First-principles data

orthorhombic AlFe<sub>6</sub>Hf<sub>5</sub> (Immm)
functional: r2SCAN
hafnium 5d density of states at the Fermi energy per eV per hafnium atom: 0.10
iron 3d density of states at the Fermi energy per eV per iron atom: 0.21
aluminum 3p density of states at the Fermi energy per eV per aluminum atom: 0.20

monoclinic CaIn<sub>3</sub>La<sub>2</sub>Te<sub>6</sub> (C2/m)
functional: r2SCAN+rVV10
calcium 3d density of states at the Fermi energy per eV per calcium atom: 0.18
lanthanum 5d density of states at the Fermi energy per eV per lanthanum atom: 0.28
lanthanum 4f density of states at the Fermi energy per eV per lanthanum atom: 0.054
indium 5s density of states at the Fermi energy per eV per indium atom: 0.56
indium 5p density of states at the Fermi energy per eV per indium atom: 0.022
tellurium 5s density of states at the Fermi energy per eV per tellurium atom: 0.017

orthorhombic Au<sub>2</sub>NiTi (Pmmn)
functional: r2SCAN
titanium 3d density of states at the Fermi energy per eV per titanium atom: 0.90
nickel 3d density of states at the Fermi energy per eV per nickel atom: 0.35
gold 5d density of states at the Fermi energy per eV per gold atom: 0.095

monoclinic Au<sub>6</sub>CaMg<sub>5</sub> (P2/m)
functional: r2SCAN
calcium 3d density of states at the Fermi energy per eV per calcium atom: 0.39
gold 5d density of states at the Fermi energy per eV per gold atom: 0.044